Computed values

substitutional Sn on the Hf site in amorphous Hf₄₁Si₁₁N₄₈, avg. over sites by PBEsol on r2SCAN geometries (remark: not checked against measurements; a learned potential made the glass; other atoms move most in some hops; some hops end in hardly any well; some hops differ from the host atom's; sites were chosen for an easy hop of the host's atom) → excess activation energy of vacancy-mediated hopping over Hf's own (hop barrier difference less vacancy binding) -1.36 eV